hexagonal Ni5Pd in P-6m2 was studied in DFT (PBEsol), where its near-Fermi-level density of states (DOS, window half-width ≈ 0.2 eV) equals 2.001 states/eV per atom, its spin polarisation in the vicinity of the Fermi level equals -81.79 %, its Voigt–Reuss–Hill shear modulus equals 76.53 GPa, its VRH-averaged elastic modulus E equals 205.6 GPa, its C11 equals 341.6 GPa and its C12 equals 165.8 GPa.
monoclinic Au2Ge2BiSb in Pm (ε = +1% along [001], all other strain components zero) was studied in DFT (PBEsol), where its near-Fermi-level density of states (DOS, window half-width ≈ 0.2 eV) equals 0.447 states/eV per atom.
Within LAK, orthorhombic W3Ti in Cmcm is found to have a near-Fermi-level density of states (DOS, window half-width ≈ 0.2 eV) of 0.830 states/eV per atom.
Pt3Ag2Cu in P-3m1 was studied in r2SCAN meta-GGA, where its near-Fermi-level density of states (DOS, window half-width ≈ 0.2 eV) equals 0.394 states/eV per atom.
MnP-type NiSi in Pnma (uniaxial strain ε = -2% along [001]) was studied in r2SCAN meta-GGA, where its near-Fermi-level density of states (DOS, window half-width ≈ 0.2 eV) equals 0.234 states/eV per atom, its E_strain equals 2.161 meV atom⁻¹ and its uniaxial stress (+ tensile, − compressive) equals -3.102 GPa.
tetragonal InCu2Mg3 in P4/mmm ((001) plane strained biaxially by +1.5%) was studied in DFT (PBEsol), where its near-Fermi-level density of states (DOS, window half-width ≈ 0.2 eV) equals 0.301 states/eV per atom.
orthorhombic CuPd3 in Pmm2 was studied in DFT (PBEsol), where its near-Fermi-level density of states (DOS, window half-width ≈ 0.2 eV) equals 1.452 states/eV per atom, its mean magnitude of the group velocity on the Fermi surface equals 2.363 10⁵ m/s, its Voigt–Reuss–Hill shear modulus equals 53.93 GPa, its VRH-averaged elastic modulus E equals 148.0 GPa, its free-carrier plasma energy averaged over all directions equals 4.697 eV and its orientationally averaged ρλ figure of merit equals 7.562 10⁻¹⁶ Ω m².
orthorhombic IrMn in Pmma was studied in r²SCAN+SOC (remark: not the ground state; doubtful), where its near-Fermi-level density of states (DOS, window half-width ≈ 0.2 eV) equals 0.819 states/eV per atom and its mean magnitude of the group velocity on the Fermi surface equals 3.844 10⁵ m/s.
monoclinic AlIn3NAs3 in Cm was studied in DFT-LDA, where its near-Fermi-level density of states (DOS, window half-width ≈ 0.2 eV) equals 0.109 states/eV per atom.
orthorhombic CoIrGeSi in Pmn21 was studied in DFT (PBEsol), where its near-Fermi-level density of states (DOS, window half-width ≈ 0.2 eV) equals 0.539 states/eV per atom.
Within HSEsol+SOC, hexagonal SnNi3 in P63/mmc (uniaxial strain ε = -2.4% along [1-100]) is found to have a near-Fermi-level density of states (DOS, window half-width ≈ 0.2 eV) of 0.308 states/eV per atom, an E_strain of 5.522 meV atom⁻¹ and a uniaxial stress (+ tensile, − compressive) of -6.168 GPa.
Within r²SCAN-L, trigonal RuSeF in P3m1 is found to have a near-Fermi-level density of states (DOS, window half-width ≈ 0.2 eV) of 0.573 states/eV per atom, a mean magnitude of the group velocity on the Fermi surface of 2.147 10⁵ m/s, a spin polarisation in the vicinity of the Fermi level of -97.85 % and a largest atomic spin magnetic moment of 0.975 μ_B.
Within HSE06 hybrid DFT, tetragonal Mo3TaNb2 in P4mm is found to have a near-Fermi-level density of states (DOS, window half-width ≈ 0.2 eV) of 0.520 states/eV per atom, a Voigt–Reuss–Hill shear modulus of 80.38 GPa, a VRH-averaged elastic modulus E of 216.3 GPa, a C11 of 415.9 GPa, a C12 of 158.4 GPa and a C13 of 145.7 GPa.
rhombohedral ZnTa2C in R3m was studied in r2SCAN meta-GGA, where its near-Fermi-level density of states (DOS, window half-width ≈ 0.2 eV) equals 0.342 states/eV per atom and its mean magnitude of the group velocity on the Fermi surface equals 3.355 10⁵ m/s.
Within DFT (PBEsol), tetragonal CuZn2Fe in P4/mmm is found to have a near-Fermi-level density of states (DOS, window half-width ≈ 0.2 eV) of 0.429 states/eV per atom, a mean magnitude of the group velocity on the Fermi surface of 5.270 10⁵ m/s, a spin polarisation in the vicinity of the Fermi level of -32.27 %, a Voigt–Reuss–Hill shear modulus of 54.67 GPa, a VRH-averaged elastic modulus E of 146.0 GPa and a C11 of 278.1 GPa.
BaSrSn2Se6 in Amm2 was studied in PBEsol+D3(BJ), where its near-Fermi-level density of states (DOS, window half-width ≈ 0.2 eV) equals 0.223 states/eV per atom.